Calculated properties

PS2 (P21) by HSE06, without spin-orbit coupling => calculated cell absorber Eg 2.37 eV
Si2BP (Cc), light: lamp, lifetime: 1, gap: HSE06, bands: semilocal by HSE06, without spin-orbit coupling => calculated cell absorber Eg 0.79 eV